{"compound": "orthorhombic AgCuSb2Se4", "space_group": "Pmn2_1", "method": "MACE-MPA-0 (machine-learned potential)", "lowest zone-center optical phonon frequency (negative if imaginary) [1/cm]": 16.35}
{"compound": "rhombohedral WV3Ta2", "space_group": "R-3m", "method": "hybrid DFT (HSE06)", "lowest zone-center optical phonon frequency (negative if imaginary) [1/cm]": 142.8}
{"compound": "C7H12Cl6N6O6", "space_group": "C2", "system": "at 1 GPa", "method": "r²SCAN+D3(BJ)", "lowest zone-center optical phonon frequency (negative if imaginary) [1/cm]": 50.27}
{"compound": "orthorhombic RhRu3Y2B4C2", "space_group": "C222", "method": "MACE-MPA-0 (machine-learned potential)", "lowest zone-center optical phonon frequency (negative if imaginary) [1/cm]": 46.39}
{"compound": "orthorhombic Ge2N2O", "space_group": "Imm2", "method": "DFT (PBEsol)", "lowest zone-center optical phonon frequency (negative if imaginary) [1/cm]": 178.2, "ε∞ (isotropic average)": 4.148, "isotropically averaged refractive index n(λ → ∞)": 2.037, "experiment": "Ge2N2O (phase not stated): refractive index = 1.8 (film, GeO2 layer nitrided by long ammonia anneal)"}
{"compound": "V4Co5Bi5", "space_group": "I-4", "method": "PET-OMat-S (machine-learned potential)", "lowest zone-center optical phonon frequency (negative if imaginary) [1/cm]": 64.05}
{"compound": "monoclinic Ir4Co4RhHf3", "space_group": "P2/m", "method": "PET-OMat-S (machine-learned potential)", "lowest zone-center optical phonon frequency (negative if imaginary) [1/cm]": 69.71}
{"compound": "tetragonal SnAg2BeS4", "space_group": "I-42m", "method": "DFT (PBEsol)", "lowest zone-center optical phonon frequency (negative if imaginary) [1/cm]": 50.42}
{"compound": "cubic CuAuSb", "space_group": "F-43m", "method": "DFT (PBEsol)", "lowest zone-center optical phonon frequency (negative if imaginary) [1/cm]": 100.6}
{"compound": "tetragonal Ga2Co4FeMn", "space_group": "P4/mmm", "method": "DFT (r2SCAN)", "lowest zone-center optical phonon frequency (negative if imaginary) [1/cm]": 125.2}
{"compound": "BaAgBr6", "space_group": "R-3m", "method": "PET-MAD-S 1.6 (machine-learned potential)", "lowest zone-center optical phonon frequency (negative if imaginary) [1/cm]": -52.70}
{"compound": "Li2CaMgF6", "space_group": "R3", "method": "DFT (PBEsol)", "lowest zone-center optical phonon frequency (negative if imaginary) [1/cm]": 126.7}